formula	case	theory	remark	result
wurtzite-type ZnO with magnesium substituted on 66.7% of the cation sites	(0001) thin film, in-plane biaxial strain +2%, one Mg₃₂Zn₁₆O₄₈ quasirandom supercell, homogeneous ferroelectric switching along the path through the planar h-BN-like configuration	HSE06 on r²SCAN+rVV10 geometries	not checked against measurements	switching barrier 62.5 meV per formula unit
substrate-free HfO₂ film with a thickness of 8 cation layers, cut parallel to the (011) plane of the polar Pca21 crystal	polar axis: c, adsorbed H₂O: 4 per face, cell area: 37 Å²	one-shot HSE06 on r²SCAN+rVV10 orbitals and geometries	the same calculation in r2SCAN+rVV10 missed its lab check; includes the effect of the field from its faces' net charge; rough, as the bare film leaves this phase	energy change from the bare film (per H2O taken up, negative if favorable) -0.876 eV